First-principles data

When Heusler Ni2ZrAl is calculated with phonons alone in r2SCAN, at 300 K, the mean free path of conduction electrons at 300 K with the r2SCAN meta-GGA is 2.0 nm.
When Y5RhAu9 in I4mm is calculated with phonons alone in r2SCAN, at 300 K, the mean free path of conduction electrons at 300 K with the r2SCAN meta-GGA is 11.4 nm.
We ran phonons alone in r2SCAN, at 300 K on BaZn5 in P6/mmm and found that its mean free path of conduction electrons at 300 K with the r2SCAN meta-GGA is 5.2 nm.
We ran phonons alone in r2SCAN, at 300 K on Hf2O in P-3m1 and found that its mean free path of conduction electrons at 300 K with the r2SCAN meta-GGA is 8.5 nm.
When Ni3IrZn4 in P4/mmm is calculated with phonons alone in r2SCAN, at 300 K, the mean free path of conduction electrons at 300 K with the r2SCAN meta-GGA is 16.1 nm.
When TiAl7 in P4/mmm is calculated with phonons alone in r2SCAN, at 300 K, the mean free path of conduction electrons at 300 K with the r2SCAN meta-GGA is 7.0 nm.
When SmPd4Au4 in I4/mmm is calculated with phonons alone in r2SCAN, at 300 K, the mean free path of conduction electrons at 300 K with the r2SCAN meta-GGA is 25.4 nm.
We ran phonons alone in r2SCAN, at 300 K on ScTiNi2 in P4/mmm and found that its mean free path of conduction electrons at 300 K with the r2SCAN meta-GGA is 2.5 nm.
We ran phonons alone in r2SCAN, at 300 K on Sc3As2S in Immm and found that its mean free path of conduction electrons at 300 K with the r2SCAN meta-GGA is 11.6 nm.
We ran phonons alone in r2SCAN, at 300 K on NdB2C2 in P4/mbm and found that its mean free path of conduction electrons at 300 K with the r2SCAN meta-GGA is 10.6 nm.
We ran phonons alone in r2SCAN, at 300 K on Dy2MgSi2 in P4/mbm and found that its mean free path of conduction electrons at 300 K with the r2SCAN meta-GGA is 9.6 nm.
We ran phonons alone in r2SCAN, at 300 K on Hf3Be4C5 in R-3m and found that its mean free path of conduction electrons at 300 K with the r2SCAN meta-GGA is 8.0 nm.
When Ta4Be2C5 in P-3m1 is calculated with phonons alone in r2SCAN, at 300 K, the mean free path of conduction electrons at 300 K with the r2SCAN meta-GGA is 4.4 nm.
We ran phonons alone in r2SCAN, at 300 K on MgCu2Ge in I41/amd and found that its mean free path of conduction electrons at 300 K with the r2SCAN meta-GGA is 12.2 nm.
When CaCu4Au in P-6m2 is calculated with phonons alone in r2SCAN, at 300 K, the mean free path of conduction electrons at 300 K with the r2SCAN meta-GGA is 15.4 nm.
We ran phonons alone in r2SCAN, at 300 K on CaScAu2 in Fm-3m and found that its mean free path of conduction electrons at 300 K with the r2SCAN meta-GGA is 5.5 nm.
We ran phonons alone in r2SCAN, at 300 K on Li2Ni6RhH9 in P-31m and found that its mean free path of conduction electrons at 300 K with the r2SCAN meta-GGA is 8.8 nm.
When In6GaSnO12 in R-3 is calculated with phonons alone in r2SCAN, at 300 K, the mean free path of conduction electrons at 300 K with the r2SCAN meta-GGA is 39.6 nm.
When Ti7Cd3C4 in R-3m is calculated with phonons alone in r2SCAN, at 300 K, the mean free path of conduction electrons at 300 K with the r2SCAN meta-GGA is 7.5 nm.